DFT results

CuZnTe₂ (P3m1, No. 156) by r²SCAN -> volumetric mass density 5.981 g/cm^3, average nearest-neighbor distance 2.575 Å, cell length a 4.173 Å, unit-cell edge length c 7.071 Å, avg. NN distance at the Te site (4 neighbors) 2.589 Å
CdHfPd2 (Fm-3m) by r²SCAN -> volumetric mass density 12.10 g/cm^3, average nearest-neighbor distance 2.821 Å, cell length a 6.516 Å, avg. NN distance at the Cd site (8 neighbors) 2.821 Å